| Compound | Space group | Case | Functional | Remark | Result |
|---|---|---|---|---|---|
| Ti5O9 | P-1 | Zr substituting for Ti (site 6 of 6), 1 in 10 | DFT-PBEsol | - | average DOS within approximately ±0.4 eV of the Fermi level 0.566 states/eV per atom; spin polarisation near the Fermi level 10.47 %; total spin moment ms of the cell 0.945 μB; maximum local spin moment 0.175 μB |
| monoclinic Ba5Sr2Ca5 | C2/m | point defect Sc_Sr, 1/6 substitution | DFT (r2SCAN) | - | unit-cell parameter a 14.10 Å; lattice parameter b 6.670 Å; unit-cell edge length c 13.98 Å; doped-site bond distance d_avg, averaged over the 14 nearest neighbours 4.208 Å; relative change in volume per atom -2.828 % |
| tetragonal NbAu2 (001) | I4/mmm | film 18.1 angstroms in thickness | r2SCAN+SOC | - | surface energy σ 1.21 J/m² |
| NbMo2SSe5 | Cm | sheet, 2 layers | DFT (LDA) | - | average DOS within approximately ±0.2 eV of the Fermi level 0.411 states/eV per atom |
| tetragonal PtAg3Zn4 (110) | P4/mmm | film 6.1 angstroms in thickness | DFT-PBEsol | - | surface energy σ 1.28 J/m² |
| cubic K2NiF6 (111) | Fm-3m | film 14.0 angstroms in thickness | DFT (LDA) | - | surface energy σ 0.28 J/m² |
| tetragonal LaPd4In2 | I4/mmm | - | vdW-DF2 | - | E_f -0.64 eV/atom |
| tetragonal Ba2Ag2NiO2Se2 | I4/mmm | point defect Sb_Se, 1/8 substitution | r2SCAN+rVV10 | doubtful: it includes the strain energy of another functional's geometry | substitution energy E_sub 1.96 eV |